Calculated properties

Calculations on substitutional vanadium on the Zr site in baddeleyite (zirconia) (net spin 1 μB at charge 0 and 2 μB at charge -1) with HSE06 (remark: such energies were too low in their lab check) yield an Eem for electron capture at q = 0 (vertical, if radiative) of 1.32 eV and a vertical optical transition energy for electron ionization at q = -1 of 3.91 eV.
With PBEsol ΔSCF on r²SCAN+rVV10 geometries, we obtain for a surface O atom (bonded to 3 Hf, and to Sn of the adsorbate; 1.3 Å below the adsorbate-free surface's top heavy atom) beside the adsorbed product of the step O-H* + Sn(NMe2)4 → O-Sn(NMe2)3* + HNMe2 on hydroxylated m-HfO2(-111) with terminal and bridging OH coverages of 2.3 and 2.3 nm⁻² (coverage 0.76 per nm²) (remark: its lab check passed, but had no case like this; the product may have lower forms) an EB(O 1s) (adsorbate-free surface E_vac = 0, calibrated to one experimental line) of 535.10 eV and an O 1s CLS relative to the substrate component of -0.24 eV.
Calculations on a pair made of substitutional Al on the Si site and substitutional Al on the Si site in 3C-silicon carbide [#216] (3C polytype, charge -1, spin 1/2, about C2v symmetry, nucleus: Si with 4 C at 1.85 to 1.89 Å, 3.57 Å from the atom with the most spin, mean of 4 alike) with PBEsol on HSE06 geometries (remark: the isotropic part lacks core polarization) yield a ²⁹Si Fermi contact term of 5.77 MHz and an anisotropic HF interaction constant b for ²⁹Si (defined by A∥ = a + 2b) of -0.20 MHz.
With rev-vdW-DF2 with spin-orbit coupling, we obtain for a bilayer of GaSe-type GaInSe2 (Se-In-Ga-Se from the bottom) on SnSe2 in AbC BccB stacking (sites lettered from the bottom, anions in capitals, strained to a common lattice) (remark: not checked against measurements) an energy of the top of the valence band measured from the vacuum level on the upper side, at 0.25 of the distance from Γ to K of -5.785 eV, a layer 1 contribution to the VBM (layers counted from the bottom) of 29 %, a layer 2 contribution to the VBM (layers counted from the bottom) of 71 %, a vacuum-aligned CBM at M (top-side vacuum reference) of -5.233 eV, a contribution of layer 1 from the bottom to the conduction band minimum of 96 % and a contribution of layer 2 from the bottom to the conduction band minimum of 4 %.
Calculations on the gas-phase protolysis Sc(CH3O)2Br + CH3OH → Sc(CH3O)3 + HBr with PBE0-D3(BJ)//ωB97X-D3(BJ) (remark: the same calculation in ωB97M-V missed its lab check on transition metals' reaction enthalpies) yield a heat of reaction ΔH at 298 K of 52.5 kJ mol⁻¹.
With r²SCAN on r²SCAN+rVV10 geometries, we obtain for a C atom (bonded to 2 H, O and C) of intact adsorbed EtOH on clean a-Al2O3 slab (coverage 0.90 per nm²) (remark: one small patch, and a learned potential made the glass; at best metastable, as a reacted form is lower) a Bader charge on C in the ground state of 0.42 e, a net Bader charge of the core-ionized carbon atom, core-hole charge included of -0.61 e and a core-hole-induced increase in the adsorbate's Bader electron count (overestimates CT) of 0.12.
Calculations on BH2OC(CF3)(CHC(CF3)(O))(a) → BHOC(CF3)(CHC(CF3)(O))(a) + H(a) on iridium(211) with rev-vdW-DF2 (remark: this method missed its lab check; a bond is so stretched that an adsorbate may be little more than its pieces; a lower, chelated state may have been missed; the barrier may be far too high, as the path may not begin at the reactant's lowest pose) yield a reaction barrier measured from the adsorbed reactant of 0.27 eV.
Calculations on a pair made of a missing Te atom and substitutional P on the Te site in zinc-blende cadmium telluride (charge +1, Cs symmetry, atom: the defect's P, with 4 Cd as neighbours) with r²SCAN yield a highest local vibrational mode (LVM) frequency with only this atom allowed to move of 314 cm-1, a second-highest vibrational wavenumber from the single-atom partial Hessian (all other atoms frozen) of 295 cm-1 and an Einstein wavenumber along the softest principal axis (all other atoms fixed) of 258 cm-1.
Calculations on an O atom (bonded to 1 In and 2 Ga; 2.62 Å from the defect) at an O vacancy holding one H (charge +1; as H on metal; the missing O was bonded to 1 In and 2 Ga; nearest metals Ga at 1.7 Å, In at 2.0 Å, Ga at 2.6 Å, Ga at 3.3 Å and In at 3.4 Å) in amorphous indium-gallium oxide (1:2 In:Ga) with r²SCAN (remark: not checked against measurements; a learned potential made the glass; without the cell's charged background, about 0.2 eV higher per unit of positive charge; with the core hole its sign may differ) yield an O 1s binding energy shift without final-state effects, relative to the O average in the defect-free film of 0.14 eV and an O 1s BE shift (initial state only, same atom, defective minus pristine) of 0.27 eV.
Calculations on the C-for-Si substitution in the near-interface region of the SiO2/4H-SiC(1-100) stack (0.3 Å into the 4H-SiC from interface 2, at a site bonded to 3 C + 1 O) with HSE06 (remark: one site in one model; shallow levels aren't counted; includes a wider rearrangement of the stack) yield a lowest-formation-energy charge state with the Fermi level at the valence band edge of 4H-SiC of 2 e and a stable charge state for EF at the 4H-SiC conduction band minimum of 0.00 e.
With RPBE//rev-vdW-DF2, we obtain for the reaction MoCp(CO)2(NO)(g) + 4 O2(g) → Mo(s) + 4 CO2(g) + 3 CO(g) + 5/2 H2(g) + 1/2 N2(g) (remark: this method missed its lab check, putting depositions too far uphill) an electronic energy of reaction of -14.34 eV, a free energy change of the reaction at 200 °C, 1 bar of each gas of -17.97 eV, a free energy change of the reaction at 300 °C, 1 bar of each gas of -18.62 eV and a free energy change of the reaction at 400 °C, 1 bar of each gas of -19.27 eV.
Calculations on helium trapped by the cobalt vacancy in cobalt monosilicide [#198] (He next to 7 Si and 6 Co, including the vacancy's formation, He taken from He gas, removed Co referred to the pure element) with PBEsol on rescaled r²SCAN geometries (remark: not checked against measurements) yield a heat of solution without zero-point correction of 3.61 eV and a heat of solution with the ZPE correction calculated in r2SCAN of 3.74 eV.
Calculations on substitutional Sr on the Zr site in orthorhombic lead zirconate (with the pure elements as reservoirs) with HSE06 (remark: a hybrid suits this metal reservoir poorly; not checked against measurements) yield a midgap formation energy of 4.11 eV, a most stable charge state with the Fermi level at midgap of -2 e, a defect formation energy at the valence band maximum (q = 0) of 6.48 eV and a defect formation energy at the valence band maximum (q = -2) of 8.03 eV.
With ωB97X-D3(BJ), we obtain for the transition state of the gas-phase abstraction Pt(MeCp)(CH3)3 + CF3 → Pt(cyclo[C(CH2)CHCHCHCH])(CH3)3 + CHF3 (doublet path) an absolute frequency of the imaginary mode of 1695 cm-1, a Hirshfeld charge of the first reactant fragment of 0.06 e and a fragment spin population of reactant 1 of 0.47.
With PBEsol ΔSCF on r²SCAN+rVV10 geometries, we obtain for a Sn atom (bonded to 3 Co of the surface) of reacted SnCl4 (split into Sn (on Co) and 4 × Cl (on Co)) on clean Co(0001) (coverage 1.19 per nm²) (remark: not checked against measurements; other products may be lower) a Sn 3d5/2 BE shift from Sn with 4 bonded Cl neighbors in SnCl4 vapor (WF of the adsorbate-free surface added) of -4.86 eV.
Calculations on a gain peak (mostly the rock of CH3 bonded to N) in the infrared difference spectrum (after less before, reacting groups only, field normal to the surface, 20 cm-1 line width) of the step O-HfCl3* + Me2NNH2 → O-HfCl2(NHNMe2)* + HCl (earlier: HfCl4 binds at O-H and loses Cl as HCl) on hydroxylated (101) face of α-cristobalite SiO2 with 4.9 OH nm⁻² present as single silanols (1.6 nm² cell) with r²SCAN+rVV10 (remark: not checked against measurements; the product may have lower forms) yield a height-matched single-line IR intensity gained per simulation cell of 2.0 km/mol.